First-principles data

Cs2CdSnBr6 in Fm-3m, #225
functional: r2SCAN+rVV10
first-neighbor distance r(Cd–Br): 2.75 angstrom
first-neighbor distance r(Sn–Br): 2.89 angstrom
first-neighbor distance r(Cs–Br): 3.99 angstrom

Ca8Pd2Sb in C2/m, #12
functional: DFT-r2SCAN
first-neighbor distance r(Ca–Pd): 2.98 angstrom
first-neighbor distance r(Ca–Sb): 3.28 angstrom

Ba3U4O12 in C2/m
functional: r2SCAN+U
first-neighbor distance r(U–O): 2.14 angstrom
first-neighbor distance r(Ba–O): 2.79 angstrom

CeCdPa2O8 in I-4m2, #119
functional: DFT-r2SCAN
first-neighbor distance r(Pa–O): 2.29 angstrom
first-neighbor distance r(Ce–O): 2.35 angstrom
first-neighbor distance r(Cd–O): 2.41 angstrom